First-principles data

Task: estimate the WC result for Ge2TeS3 (C2) (+0.5% uniaxial strain along [010]).
Answer: m_e* 0.86 m_e

Q: What does MS-B86bl give for rhombohedral Cd4La3CePd8 (No. 166)?
A: The volume per atom is 21.7 A^3/atom.

Task: estimate the PBEsol result for tetragonal tristrontium aluminate (No. 139) ((100)-plane biaxial strain: -2.4%).
Answer: calculated minimum direct energy gap 2.493 eV
In experiments on unstrained Sr3Al2O6 (Pa-3), the band gap is 6.3 eV.

Q: What does r2SCAN give for rhombohedral Cu4Co8Sn3Si (No. 166)?
A: The average DOS within approximately ±0.4 eV of the Fermi level is 0.918 states/eV per atom, the spin polarisation of the electronic states near the Fermi level is -54.19 % and the largest local magnetic moment (spin contribution) is 1.156 μ_B.

Q: What does TM give for monoclinic Mg3S2Se (No. 9)?
A: The E_form is -1.39 eV per atom.

Task: estimate the r2SCAN result for cubic potassium chlorostannate.
Answer: bulk elastic modulus 17 GPa
Experiment gives K2SnCl6 (Fm-3m) a bulk modulus of 14.3 GPa.

Task: estimate the B3LYP result for ScBiS3 (R3c) (-1% biaxial strain in the (0001) plane).
Answer: calculated VBM–CBM gap 2.77 eV

Task: estimate the GW (G0W0 from r2SCAN) result for RuO4 (C2/c) (at 3 GPa).
Answer: calculated minimum direct energy gap 4.977 eV

Task: estimate the r2SCAN+D3(BJ) result for orthorhombic BrI (No. 63) ((001)-plane biaxial strain: -2%).
Answer: energy relative to the unstrained structure 1.111 meV per atom and average in-plane stress (σ_xx + σ_yy)/2 (tensile > 0) -0.221 GPa

Q: What does SCAN give for rhombohedral KReBr6 (No. 148)?
A: The calculated VBM–CBM gap is 0.00 eV.

Task: estimate the HSE06 result for orthorhombic SrMg2O3 (No. 71).
Answer: calculated VBM–CBM gap 4.98 eV

Task: estimate the HSE06 result for cubic Pt7Pd (No. 225) (at 12 GPa).
Answer: calculated VBM–CBM gap 0.00 eV

Task: estimate the HSE06 result for orthorhombic ScAgHfS4 (No. 74) ([010] axis strained uniaxially by -3%).
Answer: volume per atom 21.7 A^3/atom

Q: What does PET-OMat-S (machine-learned potential) give for RbMg3CdP3 (Pmm2) (remark: without LO-TO splitting)?
A: The top zone-centre optical mode is 345 cm⁻¹.

Q: What does vdW-DF3-opt1 give for tetragonal Cs2TeCl4Br2 (No. 139)?
A: The calculated minimum direct energy gap is 2.411 eV.

Task: estimate the HISS result for Cu5Zn4Ga (P4/mmm).
Answer: average DOS within approximately ±0.2 eV of the Fermi level 0.183 states/eV per atom

Task: estimate the LDA result for tetragonal Cd3PbS3Se (No. 123).
Answer: volume per atom 21.0 A^3/atom

Q: What does HISS give for C6Al2Cl10N2S4 (P-1) (at 1.5 GPa)?
A: The calculated VBM–CBM gap is 1.69 eV.

Q: What does optPBE-vdW give for tetragonal magnesium indium selenide (No. 82)?
A: The C33 is 41.95 GPa, the C44 is 21.83 GPa, the ν (Hill average) is 0.276, the longitudinal acoustic velocity (polycrystalline average) is 3.244 km s⁻¹, the transverse sound velocity v_t of the polycrystalline aggregate is 1.804 km s⁻¹ and the elastic Debye temperature θ_D is 193.4 K.

Task: estimate the evGW@r2SCAN result for tetragonal Rb4HfSe4 (No. 121).
Answer: calculated minimum direct energy gap 4.684 eV

Task: estimate the EAM (force field) result for monoclinic Co2Pt2Ni3 (No. 12) (remark: without LO-TO splitting).
Answer: top zone-centre optical mode 263 cm⁻¹

Task: estimate the PET-OMAD-S+D3(BJ) (machine-learned potential) result for trigonal La2GeBr2 (No. 164) (remark: doubtful: it relaxed to a cell whose proportions differ from the given one's by over 8%).
Answer: volume per atom 30.0 A^3/atom

Q: What does HSE06 give for rhombohedral ordered HgSe0.75Te0.25 (No. 160)?
A: The calculated VBM–CBM gap is 0.00 eV.

Task: estimate the MACE-MPA-0 (machine-learned potential) result for Nb8Co4SnSb3 (Cm).
Answer: volume per atom 17.5 A^3/atom